DFT results

Within r²SCAN+rVV10, Pt2Mo-type Ni2Mo (Immm, no. 71) (-3% biaxial strain in the (001) plane) is found to have a cell volume per atom of 11.5 Å3/atom.
the Ti-Cr compound Ti2Cr (Cmcm, no. 63) was studied in LDA (VWN), where its density of states within about 0.2 eV of the Fermi energy equals 1.423 states/eV per atom.
HfRu3B (Pm-3m) was studied in DFT-LDA (remark: without LO-TO splitting), where its highest phonon wavenumber at q = 0 (without LO–TO splitting) equals 685 cm^-1.
Within hybrid DFT (HSE06), titanium phosphide (Ti2P) (P-62m, no. 189) is found to have a density of states within about 0.2 eV of the Fermi energy of 0.674 states/eV per atom.
ruthenium palladium silicide (Ru2PdSi2) (P4/mbm, no. 127) was studied in SevenNet-0 (machine-learned potential), where its lowest zone-center optical phonon frequency (negative if imaginary) equals 59.59 cm^-1.
Within vdW-DF-cx, LiCN (lithium cyanide) (Pmmn, no. 59) is found to have a formation energy from the elements of -0.27 eV per atom. Experimentally, LiCN (Pnma) has a formation enthalpy of -121 kJ/mol.
strontium magnesium oxide (SrMgO2) (P3_121, no. 152) was studied in r²SCAN+D3(BJ)-ATM, where its low-frequency dielectric constant equals 11.1.
LiSrCuF6 (P312) (+0.75% uniaxial strain along [1-100]) was studied in DFT (PBEsol), where its cell volume per atom equals 13.1 Å3/atom.
Within SevenNet-0 (machine-learned potential), BaSr2Ca3Mg6 (C2/m) is found to have a polycrystalline transverse sound velocity of 1.961 km s⁻¹ and a Debye temperature (elastic) of 200.0 K.
Within DFT-LDA, B20 cobalt monosilicide (-1.2% uniaxial strain along [110]) is found to have an E_strain of 1.632 meV atom⁻¹ and a uniaxial stress σ (positive in tension) of -4.223 GPa.
Within PET-OMat-S (machine-learned potential), barium phosphide (BaP2) (I4_1/amd, no. 141) (remark: doubtful: it relaxed to a cell whose proportions differ from the given one's by over 8%) is found to have a lowest zone-center optical phonon frequency (negative if imaginary) of 62.67 cm^-1.
Within DFT (PBEsol), ZrVCN (R3m, no. 160) is found to have a Debye temperature (elastic) of 787.1 K.